{"formula": "free pair of neutral helium and neon atoms", "case": "zero of energy at infinitely separated atoms, lowest electronic state obtained", "xc": "scalar-relativistic LDA", "remark": "the same calculation in r2SCAN missed its lab check on noble gases' repulsion below 80 eV", "V(r = 0.25 Å) [eV]": 328.3, "V(r = 0.3 Å) [eV]": 217.2, "V(r = 0.35 Å) [eV]": 150.0, "V(r = 0.4 Å) [eV]": 107.9, "V(r = 0.45 Å) [eV]": 80.90, "V(r = 0.5 Å) [eV]": 63.11}
{"formula": "zinc monoxide (ZnO)", "case": "interstitial Hf (Hf_i), ground-state configuration along the migration path", "xc": "DFT (r2SCAN)", "remark": "not checked against measurements", "lowest of the three principal elastic dipole components, charge +4, Fermi level pinned to the VBM (positive = lattice dilation) [eV]": 22.5, "elastic dipole P_mid (intermediate eigenvalue, positive for outward expansion of the crystal), charge +4, E_F = VBM [eV]": 31.7, "largest elastic dipole eigenvalue at charge +4, Fermi energy at the valence-band maximum (positive if the lattice expands) [eV]": 33.9}
{"formula": "W at the Σ = 9 (114)[1-10] symmetric tilt grain boundary in bcc Mo", "case": "substitutional at Mo site, 1.19 solute atoms/nm²", "xc": "r2SCAN + Landauer transport", "remark": "this method missed its lab check on pure metals' clean boundaries; the solute hardly binds there; the solute's site lies off the boundary plane; may not be converged", "solute contribution to the specific grain boundary resistance [fΩ m²]": 0.002, "Sharvin-corrected specific resistance [fΩ m²]": 0.893, "mean electron reflection probability [%]": 52.3, "Landauer conductance per unit area [×10¹⁵ S/m²]": 0.5858}
{"formula": "gallium monoarsenide (GaAs)", "case": "As self-interstitial (As_i), lowest-energy configuration for each charge state", "xc": "hybrid DFT (HSE06)", "change in defect formation energy at -1.5% volumetric strain under hydrostatic deformation, charge state 0 [meV]": 180, "formation energy at -1% strain under [110] uniaxial stress relative to the unstrained crystal, charge state 0, energetically most favourable orientation [meV]": 4}
{"formula": "Ti_5 cluster adsorbed on Al(111)", "case": "lowest-energy flat-lying configuration", "xc": "r2SCAN+rVV10", "remark": "the program warned about an electronic state", "min. d(Ti–Ti), intracluster [Å]": 2.51, "min. distance to a surface aluminum atom [Å]": 2.62, "total Hirshfeld spin moment of the cluster [μ_B]": 0.0, "adhesion energy of the cluster to the support, without cluster relaxation energy (positive = attractive) [eV]": 12.46}
{"formula": "(2×1)-reconstructed Si(100) surface with one NH2/H pair on every dimer and all NH2 on the same side of the row", "case": "etch step (*Si)2(*SiH)Si(NH2) + H2O(g) + H2O(g) → (*Si)(*SiH)Si(NH2)(OH) + *SiH + H2O(g) (H2O breaking the Si-Si back bond, with a second H2O as the proton's relay), lateral cell size: 1.18 nm²", "xc": "HSE06-D3(BJ)//r2SCAN+rVV10", "remark": "r2SCAN+rVV10 missed its lab check on barriers", "barrier height ΔE‡ above the adsorbed pre-reaction complex [eV]": 1.95, "transition-state energy relative to the separated reactants [eV]": 0.85, "reverse barrier from the adsorbed products [eV]": 1.54}
{"formula": "pristine (100) surface of TiN", "case": "reaction Et2S → C2H5S* + C2H5* (Et2S = diethyl sulfide), 1.16 nm² slab cell, gas phase at 10 Pa", "xc": "transition-state theory on r2SCAN+rVV10", "remark": "this method missed its lab check on sticking probabilities; the product can fall back, so it assumes a further step that takes 1 s", "common logarithm of the net per-site reaction rate in s⁻¹ at 150 °C, competition from other reactions ignored": 1.4, "common logarithm of the net per-site reaction rate in s⁻¹ at 250 °C, competition from other reactions ignored": 1.5, "common logarithm of the net per-site reaction rate in s⁻¹ at 350 °C, competition from other reactions ignored": 0.9, "common logarithm of the net per-site reaction rate in s⁻¹ at 450 °C, competition from other reactions ignored": -0.8}
{"formula": "indium gallium zinc oxide (InGaZnO4)", "sg": "No. 10", "case": "Ga-site Ir (Ir_Ga), ordered cations, ground-state configuration in each charge state", "xc": "DD-r2SCAN", "remark": "not checked against measurements", "relaxation volume of the defect with charge +1, electron chemical potential at the VBM [Å³]": 6.8, "Ω_rel for q = +1 with E_F at the conduction-band minimum [Å³]": 10.5}